* BGaAlP3 (space group P3m1): r2SCAN average volume per atom 17.5 Å³ per atom